Computed values

Crystal & Symmetry & Case & Method & Remark & Result & expt. \\
\hline
MoCu2Al & P63/mmc & - & HSE & - & magnetization M 0.37 Bohr magnetons per atom & - \\
tetragonal RhNi & P4/mmm & - & PET-OMAD-S (machine-learned potential) & - & elastic tensor component C$_{44}$ 155.8 GPa; polycrystalline Poisson's ratio ν (Hill average) 0.301; polycrystalline longitudinal elastic wave velocity v$_{l}$ 6.079 km s⁻¹; aggregate shear-wave velocity V$_{S}$ 3.242 km s⁻¹; elastic-constant Debye temperature T$_{D}$ 471.2 K & - \\
orthorhombic Y$_{2}$S$_{2}$Se & Immm & - & GGA-PBEsol & - & elastic-constant Debye temperature T$_{D}$ 284.5 K & - \\
tetragonal Ta$_{3}$VW$_{4}$ & P4/mmm & - & r²SCAN & - & ΔH$_{f}$ -0.07 eV atom⁻¹ & - \\
Zn6S5Se & C222 & - & r²SCAN & - & lattice parameter a 5.436 Å; cell length b 16.30 Å; c lattice constant 5.435 Å; calculated density 4.356 g/cm^3; ⟨d$_{NN}$⟩ 2.344 Å & - \\
CaFeCoSi2 & I-4m2 & - & GGA-PBEsol & - & calculated VBM–CBM gap 0.00 eV & - \\
tetragonal CaZnGe & P4/nmm & - & GGA-PBEsol & - & aggregate shear-wave velocity V$_{S}$ 2.816 km s⁻¹; elastic-constant Debye temperature T$_{D}$ 339.7 K & - \\
tetragonal CdSc$_{2}$InN & P4/mmm & - & N12 & - & lowest zone-center optical phonon frequency (negative if imaginary) 60.62 cm-1 & - \\
MgSiPAs & I212121 & - & r²SCAN & - & V/N 22.1 A^3/atom & - \\
Sn2HfSiO8 & Imm2 & - & LDA & - & calculated direct band gap 2.001 eV & - \\
monoclinic Rb$_{2}$ZrCl$_{2}$Br$_{4}$ & C2/m & [010] axis strained by +2%, remaining dimensions unchanged & r²SCAN & - & ⟨d$_{NN}$⟩ 2.762 Å; shortest bond length from Br to its first coordination sphere 2.650 Å; longest Br–neighbour distance in the first coordination sphere 2.650 Å & - \\
Mg2BeZn3Te6 & P3m1 & - & GGA-PBEsol & - & bulk modulus B$_{0}$ 46 GPa & - \\
8H-ZnS & P6$_{3}$mc & -1.2% (10$\bar{1}$0) biaxial strain & TASK & - & calculated direct band gap 3.821 eV & unstrained ZnS (8H, P63mc): band gap 3.83 eV \\
Nb4AuC2S & P-6m2 & - & LDA & - & calculated VBM–CBM gap 0.00 eV & - \\
cubic VPd$_{2}$Al & Fm$\bar{3}$m & - & HSE & not the ground state & DOS within ~0.2 eV of E$_{F}$ 0.475 states/eV per atom; degree of spin polarisation around E$_{F}$ 19.23 %; elastic tensor component C$_{11}$ 144.4 GPa; elastic tensor component C$_{12}$ 156.8 GPa; elastic tensor component C$_{44}$ 79.77 GPa; maximum spin magnetic moment on a single atom 2.224 Bohr magnetons & - \\
In4Al4NAs7 & R3m & - & HSE & - & V/N 23.8 A^3/atom & - \\